Compound; Case; Functional; pre-recoil F–Si bond distance between the kicked species and the surface [Å]; Atoms-in-molecules (AIM) charge on the kicked F before the impulse [e]
(111) face of silicon with F at a coverage of 5.2 nm⁻² substituting for Cl in an original termination of one Cl per outermost atom; recoil ejection of F from the surface, F atom 0.45 Å below the topmost atom, with 1 F-Si bond to the surface, recoil along the outward surface normal, 1.15 nm² cell, 0 K; DFT (r2SCAN); 1.61; -0.85